wurtzite AsIn [No. 186], ε_[0001] = +3%, uniaxial / r2SCAN+D4 / energy relative to the unstrained structure: 7.927 meV per atom / uniaxial stress (+ tensile, − compressive): 2.991 GPa